Simulation summary

When zinc blende Al<sub>0.75</sub>Sc<sub>0.25</sub>N with P on 2.08% of the anion sites (fully relaxed, single Al<sub>36</sub>Sc<sub>12</sub>PN<sub>47</sub> SQS) is calculated with r2SCAN+rVV10, the CN_eff(P) is 4.0 and the mean bond length around P is 2.260 Å.